First-principles data

LAK gives the (11-20) surface of SnGe2S3 (P3m1, #156) (7.7 Å thick) an electron affinity of 3.64 eV.
PBEsol predicts that Rb2SBr3I3 (R3m) has a volume of 34.5 Å³/atom.